Crystal & Case & Theory & Remark & Defect charge transition energy (+2/+1) above the valence band edge of orthorhombic Hf0.5Zr0.5O2 [eV] \\
\hline
V_O + H near the interface of o-Hf0.5Zr0.5O2(100) on amorphous SiO2 & offset 1.8 Å from interface no. 1 toward the interior of the orthorhombic Hf0.5Zr0.5O2 & r2SCAN & one site in one model; a metastable level in HSE06; the passivant doesn't stay bonded at the defect; includes a wider rearrangement of the stack; its depth differs with its charge; the same calculation in HSE06 missed its lab check & 1.71 \\